r²SCAN + spin-orbit coupling run on monoclinic TiK2Si6O15 [Cc] finished: SOC-induced valence-band spin splitting = 0.00 meV, conduction-band spin splitting = 3 meV
r²SCAN + spin-orbit coupling run on monoclinic C12H12N2O2S2 [P21/c] finished: SOC-induced valence-band spin splitting = 0.00 meV, valence-band spin-splitting constant = 0.00 eV Å, conduction-band spin splitting = 0.00 meV, spin-splitting coefficient α for conduction electrons = 0.00 eV Å
r²SCAN + spin-orbit coupling run on C12H26Br2CaN6O8 [P-1] finished: SOC-induced valence-band spin splitting = 0.00 meV, valence-band spin-splitting constant = 0.00 eV Å, conduction-band spin splitting = 0.00 meV, spin-splitting coefficient α for conduction electrons = 0.00 eV Å
r²SCAN + spin-orbit coupling run on Sc3In3HfSe8 [R-3m] finished: SOC-induced valence-band spin splitting = 0.00 meV, valence-band spin-splitting constant = 0.00 eV Å, conduction-band spin splitting = 0.00 meV, spin-splitting coefficient α for conduction electrons = 0.00 eV Å
r²SCAN + spin-orbit coupling run on rhombohedral BS finished: SOC-induced valence-band spin splitting = 0.00 meV, valence-band spin-splitting constant = 0.00 eV Å, conduction-band spin splitting = 0.00 meV, spin-splitting coefficient α for conduction electrons = 0.00 eV Å
r²SCAN + spin-orbit coupling run on triclinic C7H5NO5Sr [P-1] finished: SOC-induced valence-band spin splitting = 0.00 meV, valence-band spin-splitting constant = 0.00 eV Å, conduction-band spin splitting = 0.00 meV, spin-splitting coefficient α for conduction electrons = 0.00 eV Å
r²SCAN + spin-orbit coupling run on C9H21CuIN3 [P-1] finished: SOC-induced valence-band spin splitting = 0.00 meV, valence-band spin-splitting constant = 0.00 eV Å, conduction-band spin splitting = 0.00 meV, spin-splitting coefficient α for conduction electrons = 0.00 eV Å
r²SCAN + spin-orbit coupling run on monoclinic HfPbCa2O6 [P21/c] finished: SOC-induced valence-band spin splitting = 0.00 meV, valence-band spin-splitting constant = 0.00 eV Å, conduction-band spin splitting = 0.00 meV, spin-splitting coefficient α for conduction electrons = 0.00 eV Å
r²SCAN + spin-orbit coupling run on hexagonal PbRbAs [P63mc] finished: SOC-induced valence-band spin splitting = 140 meV, conduction-band spin splitting = 300 meV, spin-splitting coefficient α for conduction electrons = 2.3 eV Å
r²SCAN + spin-orbit coupling run on triclinic C15H18Cl2O3 [P-1] finished: SOC-induced valence-band spin splitting = 0.00 meV, valence-band spin-splitting constant = 0.00 eV Å, conduction-band spin splitting = 0.00 meV, spin-splitting coefficient α for conduction electrons = 0.00 eV Å
r²SCAN + spin-orbit coupling run on triclinic C44H22F4N4 [P-1] finished: SOC-induced valence-band spin splitting = 0.00 meV, valence-band spin-splitting constant = 0.00 eV Å, conduction-band spin splitting = 0.00 meV, spin-splitting coefficient α for conduction electrons = 0.00 eV Å
r²SCAN + spin-orbit coupling run on monoclinic NaLuSe2O8 [C2/m] finished: SOC-induced valence-band spin splitting = 0.00 meV, valence-band spin-splitting constant = 0.00 eV Å, conduction-band spin splitting = 0.00 meV, spin-splitting coefficient α for conduction electrons = 0.00 eV Å
r²SCAN + spin-orbit coupling run on monoclinic Bi2Rb4O5 [Cm] finished: SOC-induced valence-band spin splitting = 7 meV, valence-band spin-splitting constant = 0.09 eV Å, conduction-band spin splitting = 120 meV, spin-splitting coefficient α for conduction electrons = 0.55 eV Å
r²SCAN + spin-orbit coupling run on C12H12N4O8P2Zn2 [P21/c] finished: SOC-induced valence-band spin splitting = 0.00 meV, valence-band spin-splitting constant = 0.00 eV Å, conduction-band spin splitting = 0.00 meV, spin-splitting coefficient α for conduction electrons = 0.00 eV Å
r²SCAN + spin-orbit coupling run on As2P [Cm] finished: SOC-induced valence-band spin splitting = 4 meV, valence-band spin-splitting constant = 0.10 eV Å, conduction-band spin splitting = 19 meV
r²SCAN + spin-orbit coupling run on triclinic RuCa4N4 [P-1] finished: SOC-induced valence-band spin splitting = 0.00 meV, valence-band spin-splitting constant = 0.00 eV Å, conduction-band spin splitting = 0.00 meV, spin-splitting coefficient α for conduction electrons = 0.00 eV Å
r²SCAN + spin-orbit coupling run on tetragonal Ga4InCuSe8 [P-42m] finished: SOC-induced valence-band spin splitting = 0.00 meV, conduction-band spin splitting = 0.00 meV, spin-splitting coefficient α for conduction electrons = 0.09 eV Å
r²SCAN + spin-orbit coupling run on KTl3Mo2O8 [P-3m1] finished: SOC-induced valence-band spin splitting = 0.00 meV, valence-band spin-splitting constant = 0.00 eV Å, conduction-band spin splitting = 0.00 meV, spin-splitting coefficient α for conduction electrons = 0.00 eV Å
r²SCAN + spin-orbit coupling run on triclinic Na4TeO5 [P-1] finished: SOC-induced valence-band spin splitting = 0.00 meV, valence-band spin-splitting constant = 0.00 eV Å, conduction-band spin splitting = 0.00 meV, spin-splitting coefficient α for conduction electrons = 0.00 eV Å
r²SCAN + spin-orbit coupling run on monoclinic ZrTl2I4Cl2 [C2/m] finished: SOC-induced valence-band spin splitting = 0.00 meV, valence-band spin-splitting constant = 0.00 eV Å, conduction-band spin splitting = 0.00 meV, spin-splitting coefficient α for conduction electrons = 0.00 eV Å
r²SCAN + spin-orbit coupling run on monoclinic MgNa2GeO4 [Pc] finished: SOC-induced valence-band spin splitting = 0.00 meV, conduction-band spin splitting = 0.00 meV
r²SCAN + spin-orbit coupling run on C13H14N2 [P-1] finished: SOC-induced valence-band spin splitting = 0.00 meV, valence-band spin-splitting constant = 0.00 eV Å, conduction-band spin splitting = 0.00 meV, spin-splitting coefficient α for conduction electrons = 0.00 eV Å
r²SCAN + spin-orbit coupling run on orthorhombic C10H7ClO [Pna21] finished: SOC-induced valence-band spin splitting = 0.00 meV, conduction-band spin splitting = 0.00 meV
r²SCAN + spin-orbit coupling run on triclinic C20H24N4O8 [P-1] finished: SOC-induced valence-band spin splitting = 0.00 meV, valence-band spin-splitting constant = 0.00 eV Å, conduction-band spin splitting = 0.00 meV, spin-splitting coefficient α for conduction electrons = 0.00 eV Å